Simulation summary

Compound & Space group & Case & Method & Remark & Result \\
\hline
MoZr2TiN4 & P3m1 & - & PET-OMat-S (machine-learned potential) & - & elastic constant C44 109.7 GPa; Poisson's ratio (Hill average) 0.276; longitudinal speed of sound in a polycrystal 7.736 km/s; transverse speed of sound in a polycrystal 4.306 km/s; elastic Debye temperature 637.9 K \\
PbPtLi2Sr & I4mm & - & DFT (r2SCAN) & doubtful: two programs disagree under PBEsol & lattice constant c 13.42 Å \\
Ca2Cd2ZnTe5 & R3m & - & HISS+SOC & - & calculated band gap 1.76 eV \\
In2BiGaS6 & Cm & - & r2SCAN+D3(BJ) & - & density 4.868 g/cm³; mean distance to the nearest neighbour 2.470 Å; lattice constant a 19.05 Å; lattice constant b 3.909 Å; lattice constant c 6.420 Å; β of the conventional cell 91.16 ° \\
Ir3Fe & P4/mmm & +1.5% biaxial strain parallel to (001) & BEEF-vdW & - & net moment 0.00 μB/atom \\
AgNi3Co2 & P4/mmm & +1.5% (001) biaxial strain, out-of-plane dimension fixed & MGGAC & - & density of states within about 0.2 eV of the Fermi level 0.894 states/eV per atom; spin polarisation near the Fermi level -68.66 %; largest spin moment on one atom 2.033 μB \\
Al3Ga2As3Sb2 & Imm2 & - & hybrid DFT (HSE06) & - & calculated band gap 1.39 eV \\
AlInO3 & P21/m & - & DFT (PBEsol) & - & static permittivity 8.6 \\
SnCd2GeP4 & I-4 & +2.4% biaxial strain parallel to (100) & DD-RSH-CAM+SOC & - & calculated smallest direct gap 1.128 eV \\
AlK3P2 & Ibam & +2.4% biaxial strain parallel to (001) & r2SCAN+D4 & doubtful & mean electronic relative permittivity 5.274; long-wavelength refractive index (mean over directions) 2.297 \\
Ga2AlP2As & I-4m2 & - & DFT (PBEsol) & - & hole mass (harmonic mean over directions) 0.217 m_e; shear modulus (Hill average) 47.21 GPa; Young's modulus (Hill average) 118.5 GPa; elastic constant C11 153.6 GPa; elastic constant C12 30.36 GPa \\
Ca4Mg & I4/m & - & PET-OMAD-S (machine-learned potential) & - & bulk modulus 20 GPa \\
Al2GaNP2 & P3m1 & +1% (0001) biaxial strain, out-of-plane dimension fixed & hybrid DFT (HSE06) & - & calculated band gap 0.88 eV \\
Cd2PbSe2S & Cm & - & rev-vdW-DF2 & - & mean electron mass 0.43 m_e \\
TaV & P4/nmm & 2 + 2 superlattice & DFT (PBEsol) & - & calculated band gap 0.00 eV \\
AlGaN2 & P3m1 & -1.2% biaxial strain parallel to (10-10) & SevenNet-l3i5+D3(BJ) (machine-learned potential) & - & energy relative to the unstrained cell 3.682 meV/atom; mean in-plane stress, positive in tension -4.552 GPa \\